Calculated properties

## Au3Ga4NaS8 (No. 3)
r2SCANh results
E_form: -0.65 eV/atom

## Be2N3V (No. 1)
r2SCAN results
E_form: -1.08 eV/atom

## TiVC (I-42d)
r2SCAN results
E_form: -0.63 eV/atom

## Mo2O7Sr (No. 14)
r2SCAN results
E_form: -2.46 eV/atom

## B2BeGeN4 (No. 121)
r2SCAN results
E_form: -0.86 eV/atom

## CoMoO6Te (No. 18)
r2SCAN+U+rVV10 results
E_form: -1.55 eV/atom

## CuBe6 (R-3)
r2SCAN results
E_form: 0.00 eV/atom

## NiO4Zn3 (No. 8)
r2SCAN+U results
E_form: -1.49 eV/atom

## N2Sc3Se (No. 194)
r2SCAN results
E_form: -2.00 eV/atom

## W2Tc5Ge2 (Cmcm)
r2SCAN results
E_form: -0.06 eV/atom

## HfK2O6Re (No. 166)
r2SCAN+rVV10 results
E_form: -2.45 eV/atom

## hexagonal BaTiO3 (P63/mmc)
HSE06 results
E_form: -3.22 eV/atom
experiment: BaTiO3 (P4mm): formation enthalpy = -1653 kJ/mol (298 K)

## FeO6V2 (No. 15)
r2SCAN+U results
E_form: -2.19 eV/atom
experiment: FeO6V2 (phase not stated): formation enthalpy = -1899 kJ/mol, or -2.187 eV/atom (298 K)

## Zn5(CN2)4(OH)F (No. 44)
r2SCAN+rVV10 results
E_form: -0.47 eV/atom

## HfMg2O6Ti (No. 146)
r2SCAN results
E_form: -3.32 eV/atom

## CsRbCdSiSe4 (Pca21)
r2SCAN results
E_form: -1.04 eV/atom

## CuPd3Zn5 (No. 12)
r2SCAN results
E_form: -0.42 eV/atom

## Ni2In-type strontium difluoride (No. 194)
r2SCAN+rVV10 results
E_form: -4.16 eV/atom
experiment: SrF2 (fluorite, Fm-3m): formation enthalpy = -1217 kJ/mol, or -4.204 eV/atom

## AgN4Pa3S2 (No. 164)
HSE06 results
E_form: -1.75 eV/atom

## CZGeSe (Cu2ZnGeSe4) (No. 82)
r2SCAN results
E_form: -0.44 eV/atom

## S2SeSnSr (No. 62)
HSE06+D3 results
E_form: -1.30 eV/atom

## AgAsGa2S2 (No. 115)
r2SCAN results
E_form: -0.54 eV/atom

## Pb2Sb2O7 (I41md)
r2SCAN results
E_form: -1.42 eV/atom

## CoErSb (No. 216)
PBEsol results
E_form: -0.64 eV/atom